DFT results

SnSSe, 2D slab, uniaxial strain of +1.5% in the sheet plane, transverse to the shortest primitive vector | GGA-PBE | transverse strain in the plane: -0.344 %
TiZrS$_2$Se$_2$, 2D slab, uniaxial ε = +2% along the shortest lattice translation | GGA-PBEsol | transverse strain in the plane: -0.389 %